Task: estimate the r2SCAN + Boltzmann transport with a constant mean free path result for strontium disilicide (SrSi$_2$) (P4$_3$32, No. 212) (r2SCAN structure) (remark: not checked against measurements; its Fermi surface is small, so slight doping could change this greatly; it has a gap, or nearly one, in some functional, so may be no metal).
Answer: orbital MR (B ⊥ I, Bλ = 100 T nm, three-axis average) 5.5 %, orbital MR (B ⊥ I, Bλ = 1000 T nm, three-axis average) 190 %, orbital contribution to the longitudinal magnetoresistance at Bλ = 100 T nm, averaged over x, y and z 0.66 % and orbital contribution to the longitudinal magnetoresistance at Bλ = 1000 T nm, averaged over x, y and z 5.9 %

Q: What does r²SCAN give for an O atom (bonded to 4 In; 2.63 Å from the defect) at an O vacancy holding one H (charge +1; as H on metal; the missing O was bonded to 3 In; nearest metals In at 2.1 Å, In at 2.1 Å, In at 2.1 Å, Ga at 3.5 Å and In at 3.8 Å) in amorphous In-Ga-Zn oxide (In:Ga:Zn = 3:1:1) (remark: not checked against measurements; a learned potential made the glass; without the cell's charged background, about 0.2 eV higher per unit of positive charge; with the core hole its sign may differ)?
A: The ΔE$_B$(O 1s, initial state) with respect to the pristine-film O average is 0.31 eV and the initial-state ΔBE(O 1s) vs. the same atom without the defect is 0.33 eV.